DFT results

When Ca1 Cu1 Zn4 in Pmma, #51 is calculated with r2SCAN meta-GGA, the width of hyperbolic range is 0.00 eV and the mean interband ε2 from 800 to 2500 nm is 45. When Ga5 Mg1 Pt1 in P4/mmm, #123 is calculated with r2SCAN meta-GGA, the plasma frequency is 6.62 eV, the rms Fermi velocity is 9.77 ×10⁵ m/s, the resistivity times mean free path is 11.6 ×10⁻¹⁶ Ω m², the lowest plasma frequency is 6.58 eV, the highest plasma frequency is 6.65 eV and the resistivity times mean free path along best axis is 11.0 ×10⁻¹⁶ Ω m².